DFT results

| Formula | System | Method | Remark | Nuclear quadrupole coupling constant C_Q of ¹⁷O [MHz] |
|---|---|---|---|---|
| InGaZnO4 (amorphous, quench rate = 3 K/ps) | O atom (bonded to 3 Ga; 3.09 Å from the defect) at an O vacancy holding one H (charge -1; as H on metal; the missing O was bonded to 2 In, 1 Ga and 1 Zn; nearest metals In at 1.3 Å, In at 2.1 Å, Ga at 2.3 Å, Zn at 2.7 Å and Ga at 3.4 Å) | LAK on r2SCAN geometries | such values missed their lab check; a learned potential made the glass; metals trap two of the electrons, and in HSE06 such forms are almost never as stable as charge +1 | 3.46 |